Simulation summary

The reaction O-H* + Hf(NMe2)4 → O-Hf(NMe2)3* + HNMe2 (Hf(NMe2)4 = tetrakis(dimethylamido)hafnium) at a full inhibitor layer of butylphosphonic acid (bound by BuPO3H2 + OH* → PC4H10O3* + H2O; 0.7 per nm²) on methylated amorphous SiO2 as a model for SiOCH, with 2.8 Si–CH3 nm⁻² and 1.4 OH nm⁻² (surface cell area 1.45 nm², p = 10 Pa) was studied in transition-state theory on rev-vdW-DF2//r2SCAN+rVV10 (remark: not checked against measurements; from a constrained structure, not a true saddle; one patch of a glass that a learned potential made; the slab may have a lower form; the top may be a constrained point on the way into the layer; with estimated vibrations), where its lg(k/s⁻¹) for the reaction starting from the adsorbed state, 250 °C equals 5.6.